Simulation summary

* amorphous 2:1:1 indium-gallium-zinc oxide, O atom (of a hydroxyl; neighbours Ga at 2.03 Å (which has 5 O), In at 2.30 Å (4 O); H at 0.980 Å; 0.98 Å from the defect) at interstitial H (charge -1; as a hydroxyl; nearest metals Ga at 2.4 Å, Ga at 2.7 Å, In at 2.7 Å, Ga at 2.8 Å and Ga at 3.1 Å): LAK on r2SCAN geometries (remark: such values missed their lab check; a learned potential made the glass; the structure isn't a minimum in HSE06; it may ionize in a larger cell; metals trap two of the electrons, and in HSE06 such forms are almost never as stable as charge +1; the sign means little, as η is near 1) ¹⁷O quadrupolar coupling constant C_Q -5.43 MHz, electric-field-gradient (EFG) asymmetry η 0.95
* melt-quenched amorphous InGaZnO4 (quench rate 3 K/ps), O atom (bonded to 1 Ga and 3 Zn; 3.26 Å from the defect) at an O vacancy holding one H (charge -1; as H on metal; the missing O was bonded to 2 In and 1 Zn; nearest metals Zn at 1.4 Å, Ga at 1.5 Å, In at 2.4 Å, Zn at 2.9 Å and Zn at 3.5 Å): HSE06 on r2SCAN geometries (remark: such values missed their lab check; a learned potential made the glass; metals trap two of the electrons, and in HSE06 such forms are almost never as stable as charge +1; the sign means little, as η is near 1) ¹⁷O quadrupolar coupling constant C_Q -2.66 MHz
* amorphous In-Ga-Zn oxide (In:Ga:Zn = 1:1:2), O atom (bonded to 1 In and 2 Zn at 1.88 to 2.08 Å), defect-free, quenched sample 3: DFT (r2SCAN) (remark: such values missed their lab check; a learned potential made the glass) ¹⁷O quadrupolar coupling constant C_Q 4.40 MHz, electric-field-gradient (EFG) asymmetry η 0.54
* amorphous 3:1:2 indium-gallium-zinc oxide, O atom (bonded to 3 In and 1 Ga at 2.11 to 2.26 Å), quenched, defect-free, sample ID 2: LAK on r2SCAN geometries (remark: such values missed their lab check; a learned potential made the glass; the sign means little, as η is near 1) ¹⁷O quadrupolar coupling constant C_Q -2.27 MHz
* amorphous 4:1:1 indium-gallium-zinc oxide, O atom (bonded to 3 In and 1 Zn; 3.56 Å from the defect) at an O vacancy holding one H (charge -1; as H on metal; the missing O was bonded to 2 In, 1 Ga and 1 Zn; nearest metals Zn at 1.8 Å, In at 1.8 Å, Zn at 2.5 Å, In at 2.7 Å and In at 3.5 Å): HSE06 on r2SCAN geometries (remark: such values missed their lab check; a learned potential made the glass; it may ionize in a larger cell; metals trap two of the electrons, and in HSE06 such forms are almost never as stable as charge +1) ¹⁷O quadrupolar coupling constant C_Q 2.96 MHz
* amorphous In-Ga mixed oxide with a molar In-to-Ga ratio of 1:2, O atom (bonded to 2 In and 1 Ga; to 2 In and 2 Ga without the defect; 2.31 Å from the defect) at an O vacancy holding two H (charge +2; as one H on metal and a hydroxyl; the missing O was bonded to 1 In and 2 Ga; nearest metals Ga at 1.8 Å, In at 2.1 Å, Ga at 2.2 Å, In at 3.3 Å and Ga at 3.6 Å): HSE06 on r2SCAN geometries (remark: such values missed their lab check; a learned potential made the glass; the structure isn't a minimum in HSE06) ¹⁷O quadrupolar coupling constant C_Q 5.37 MHz
* amorphous In-Zn mixed oxide with a molar In-to-Zn ratio of 1:1, O atom (bonded to 2 In and 2 Zn; 2.79 Å from the defect) at interstitial H (charge -1; as H on metal; nearest metals Zn at 1.6 Å, Zn at 1.8 Å, In at 2.6 Å, In at 2.8 Å and Zn at 3.2 Å): HSE06 on r2SCAN geometries (remark: such values missed their lab check; a learned potential made the glass; usually not the lowest form at this charge; includes a lasting rearrangement of the glass) ¹⁷O quadrupolar coupling constant C_Q 2.90 MHz
* amorphous In-Ga-Zn oxide (In:Ga:Zn = 2:1:2), O atom (bonded to 1 In, 1 Ga and 1 Zn; 3.31 Å from the defect) at an O vacancy holding one H (charge +1; as H on metal; the missing O was bonded to 1 In, 1 Ga and 2 Zn; nearest metals Zn at 2.0 Å, Zn at 2.0 Å, Ga at 2.2 Å, In at 2.9 Å and Zn at 3.1 Å): HSE06 on r2SCAN geometries (remark: such values missed their lab check; a learned potential made the glass; includes a lasting rearrangement of the glass; the sign means little, as η is near 1) ¹⁷O quadrupolar coupling constant C_Q 4.37 MHz
* amorphous 4:2:3 indium-gallium-zinc oxide, O atom (bonded to 1 In, 2 Ga and 1 Zn; 2.90 Å from the defect) at an O vacancy holding one H (charge -1; as H on metal; the missing O was bonded to 3 In; nearest metals In at 1.7 Å, In at 2.1 Å, In at 2.3 Å, Ga at 3.0 Å and Zn at 3.1 Å): LAK on r2SCAN geometries (remark: such values missed their lab check; a learned potential made the glass; it may ionize in a larger cell; metals trap two of the electrons, and in HSE06 such forms are almost never as stable as charge +1) ¹⁷O quadrupolar coupling constant C_Q 2.98 MHz
* amorphous In-Ga oxide (In:Ga = 3:1), O atom (bonded to 1 In and 2 Ga; to 2 In and 1 Ga without the defect; 2.46 Å from the defect) at an O vacancy holding one H (charge -1; as H on metal; the missing O was bonded to 2 In and 1 Ga; nearest metals In at 2.0 Å, In at 2.0 Å, In at 3.4 Å, In at 3.4 Å and In at 3.5 Å): LAK on r2SCAN geometries (remark: such values missed their lab check; a learned potential made the glass; metals trap two of the electrons, and in HSE06 such forms are almost never as stable as charge +1) ¹⁷O quadrupolar coupling constant C_Q 5.15 MHz
* amorphous Ga2O3 (a-Ga2O3), O atom (bonded to 4 Ga; 3.16 Å from the defect) at an O vacancy holding one H (charge +1; as H on metal; the missing O was bonded to 3 Ga; nearest metals Ga at 1.7 Å, Ga at 1.9 Å, Ga at 2.1 Å, Ga at 3.3 Å and Ga at 3.4 Å): DFT (r2SCAN) (remark: such values missed their lab check; a learned potential made the glass) ¹⁷O quadrupolar coupling constant C_Q 2.60 MHz, electric-field-gradient (EFG) asymmetry η 0.50
* amorphous 2:3:1 indium-gallium-zinc oxide, O atom (bonded to 2 In, 1 Ga and 1 Zn at 1.96 to 2.31 Å), quenched, defect-free, sample ID 2: DFT (r2SCAN) (remark: such values missed their lab check; a learned potential made the glass) ¹⁷O quadrupolar coupling constant C_Q 2.94 MHz, electric-field-gradient (EFG) asymmetry η 0.43
* amorphous In-Ga mixed oxide with a molar In-to-Ga ratio of 1:1, O atom (bonded to 1 In and 2 Ga; to 2 In and 2 Ga without the defect; 3.88 Å from the defect) at interstitial H (charge -1; as a hydroxyl; nearest metals In at 2.4 Å, In at 2.5 Å, Ga at 2.8 Å, In at 2.9 Å and In at 3.0 Å): DFT (r2SCAN) (remark: such values missed their lab check; a learned potential made the glass; it may ionize in a larger cell; metals trap two of the electrons, and in HSE06 such forms are almost never as stable as charge +1; includes a lasting rearrangement of the glass) ¹⁷O quadrupolar coupling constant C_Q 4.30 MHz, electric-field-gradient (EFG) asymmetry η 0.32
* amorphous 1:2:1 indium-gallium-zinc oxide, O atom (bonded to 1 In and 2 Ga; 2.84 Å from the defect) at an O vacancy holding one H (charge -1; as H on metal; the missing O was bonded to 1 In, 1 Ga and 1 Zn; nearest metals In at 2.0 Å, Zn at 2.1 Å, Ga at 2.6 Å, Ga at 3.2 Å and Zn at 3.5 Å): LAK on r2SCAN geometries (remark: such values missed their lab check; a learned potential made the glass; metals trap two of the electrons, and in HSE06 such forms are almost never as stable as charge +1; includes a lasting rearrangement of the glass) ¹⁷O quadrupolar coupling constant C_Q 4.41 MHz
* amorphous In2O3, O atom (bonded to 4 In; to 3 In without the defect; 3.79 Å from the defect) at interstitial H (charge -1; as a hydroxyl; nearest metals In at 2.6 Å, In at 2.7 Å, In at 2.8 Å, In at 2.9 Å and In at 2.9 Å): HSE06 on r2SCAN geometries (remark: such values missed their lab check; a learned potential made the glass; it may ionize in a larger cell; metals trap two of the electrons, and in HSE06 such forms are almost never as stable as charge +1; includes a lasting rearrangement of the glass) ¹⁷O quadrupolar coupling constant C_Q -1.50 MHz
* amorphous In-Zn mixed oxide with a molar In-to-Zn ratio of 1:5, O atom (bonded to 4 Zn; 2.79 Å from the defect) at interstitial H (charge -1; as H on metal; nearest metals Zn at 1.7 Å, Zn at 1.9 Å, Zn at 2.3 Å, Zn at 2.6 Å and Zn at 3.1 Å): LAK on r2SCAN geometries (remark: such values missed their lab check; a learned potential made the glass; usually not the lowest form at this charge) ¹⁷O quadrupolar coupling constant C_Q 2.46 MHz